{"compound": "monoclinic ZnCu2GeTe3S", "space_group": "Cm, No. 8", "method": "r2SCAN+rVV10", "remark": "only rough, in a semimetal", "intermediate-to-maximum principal plasma frequency ratio": 0.68}
{"compound": "triclinic NbTa5Ti6N14", "space_group": "P1, No. 1", "method": "r2SCAN meta-GGA", "intermediate-to-maximum principal plasma frequency ratio": 0.70, "planar-surface αs [%]": 37, "T_vis (daylight, 10 nm thick film) [%]": 43, "negative of the ratio of the real to the imaginary part of the permittivity at 633 nm": 1.02, "reflectance R at λ = 633 nm [%]": 71, "ΔR between polarizations at 633 nm [points]": 2}
{"compound": "tetragonal Nd2LaCaTe4", "space_group": "P4/mmm, No. 123", "method": "r2SCAN meta-GGA", "intermediate-to-maximum principal plasma frequency ratio": 1, "planar-surface αs [%]": 55, "T_vis (daylight, 200 nm thick film) [%]": 11, "negative of the ratio of the real to the imaginary part of the permittivity at 555 nm": 0.00, "reflectance R at λ = 555 nm [%]": 7, "ΔR between polarizations at 555 nm [points]": 1}
{"compound": "triclinic Cu21OTe16", "space_group": "P1, No. 1", "method": "r2SCAN meta-GGA", "intermediate-to-maximum principal plasma frequency ratio": 0.62, "planar-surface αs [%]": 54, "T_vis (daylight, 10 nm thick film) [%]": 64, "negative of the ratio of the real to the imaginary part of the permittivity at 633 nm": 0.00, "reflectance R at λ = 633 nm [%]": 25, "ΔR between polarizations at 633 nm [points]": 6}
{"compound": "cubic SnPtCa", "space_group": "F-43m, No. 216", "method": "r2SCAN meta-GGA", "intermediate-to-maximum principal plasma frequency ratio": 1, "planar-surface αs [%]": 40, "T_vis (daylight, 10 nm thick film) [%]": 60, "negative of the ratio of the real to the imaginary part of the permittivity at 633 nm": 0.87, "reflectance R at λ = 633 nm [%]": 55, "ΔR between polarizations at 633 nm [points]": 0}
{"compound": "Mo8O15N", "space_group": "P1", "method": "r2SCAN meta-GGA", "intermediate-to-maximum principal plasma frequency ratio": 0.87, "planar-surface αs [%]": 60, "T_vis (daylight, 200 nm thick film) [%]": 2, "negative of the ratio of the real to the imaginary part of the permittivity at 555 nm": 0.00, "reflectance R at λ = 555 nm [%]": 18, "ΔR between polarizations at 555 nm [points]": 10}
{"compound": "NiCu3Ga4Al4", "space_group": "P-43m", "method": "r2SCAN meta-GGA", "intermediate-to-maximum principal plasma frequency ratio": 1, "planar-surface αs [%]": 26, "T_vis (daylight, 10 nm thick film) [%]": 44, "negative of the ratio of the real to the imaginary part of the permittivity at 633 nm": 0.77, "reflectance R at λ = 633 nm [%]": 56, "ΔR between polarizations at 633 nm [points]": 0}
{"compound": "Te2Se", "space_group": "C2/m", "method": "r2SCAN+rVV10", "intermediate-to-maximum principal plasma frequency ratio": 0.92, "planar-surface αs [%]": 14, "T_vis (daylight, 10 nm thick film) [%]": 14, "negative of the ratio of the real to the imaginary part of the permittivity at 633 nm": 1.22, "reflectance R at λ = 633 nm [%]": 89, "ΔR between polarizations at 633 nm [points]": 15}
{"compound": "orthorhombic GaAuCa", "space_group": "Pnma, No. 62", "method": "r2SCAN meta-GGA", "intermediate-to-maximum principal plasma frequency ratio": 0.96, "planar-surface αs [%]": 40, "T_vis (daylight, 10 nm thick film) [%]": 26, "negative of the ratio of the real to the imaginary part of the permittivity at 300 nm": 0.15, "reflectance R at λ = 300 nm [%]": 37, "ΔR between polarizations at 300 nm [points]": 4}
{"compound": "hcp Al", "space_group": "P63/mmc, No. 194", "method": "r2SCAN meta-GGA", "intermediate-to-maximum principal plasma frequency ratio": 0.93, "planar-surface αs [%]": 7, "T_vis (daylight, 200 nm thick film) [%]": 0.00, "negative of the ratio of the real to the imaginary part of the permittivity at 555 nm": 4.17, "reflectance R at λ = 555 nm [%]": 94, "ΔR between polarizations at 555 nm [points]": 1}
{"compound": "orthorhombic Li2B", "space_group": "Cmcm, No. 63", "method": "r2SCAN meta-GGA", "intermediate-to-maximum principal plasma frequency ratio": 0.60, "planar-surface αs [%]": 45, "T_vis (daylight, 10 nm thick film) [%]": 48, "negative of the ratio of the real to the imaginary part of the permittivity at 633 nm": 0.81, "reflectance R at λ = 633 nm [%]": 58, "ΔR between polarizations at 633 nm [points]": 42}
{"compound": "triclinic Al2Rh13", "space_group": "P-1, No. 2", "method": "r2SCAN meta-GGA", "intermediate-to-maximum principal plasma frequency ratio": 0.76, "planar-surface αs [%]": 20, "T_vis (daylight, 10 nm thick film) [%]": 13, "negative of the ratio of the real to the imaginary part of the permittivity at 633 nm": 1.02, "reflectance R at λ = 633 nm [%]": 79, "ΔR between polarizations at 633 nm [points]": 3}
{"compound": "hexagonal Zr8S", "space_group": "P63/mcm, No. 193", "method": "r2SCAN meta-GGA", "intermediate-to-maximum principal plasma frequency ratio": 0.93, "planar-surface αs [%]": 38, "T_vis (daylight, 10 nm thick film) [%]": 19, "negative of the ratio of the real to the imaginary part of the permittivity at 633 nm": 0.16, "reflectance R at λ = 633 nm [%]": 61, "ΔR between polarizations at 633 nm [points]": 4}
{"compound": "rhombohedral Hf8C5", "space_group": "R-3m, No. 166", "method": "r2SCAN meta-GGA", "intermediate-to-maximum principal plasma frequency ratio": 1, "planar-surface αs [%]": 51, "T_vis (daylight, 200 nm thick film) [%]": 0.00, "negative of the ratio of the real to the imaginary part of the permittivity at 555 nm": 0.00, "reflectance R at λ = 555 nm [%]": 44, "ΔR between polarizations at 555 nm [points]": 5}
{"compound": "orthorhombic NbSe5", "space_group": "Cmcm, No. 63", "method": "r2SCAN meta-GGA", "intermediate-to-maximum principal plasma frequency ratio": 0.86, "planar-surface αs [%]": 56, "T_vis (daylight, 10 nm thick film) [%]": 53, "negative of the ratio of the real to the imaginary part of the permittivity at 633 nm": 0.00, "reflectance R at λ = 633 nm [%]": 41, "ΔR between polarizations at 633 nm [points]": 23}
{"compound": "LiGe", "space_group": "I41/amd", "method": "r2SCAN meta-GGA", "intermediate-to-maximum principal plasma frequency ratio": 0.62, "planar-surface αs [%]": 37, "T_vis (daylight, 10 nm thick film) [%]": 23, "negative of the ratio of the real to the imaginary part of the permittivity at 633 nm": 0.00, "reflectance R at λ = 633 nm [%]": 57, "ΔR between polarizations at 633 nm [points]": 32}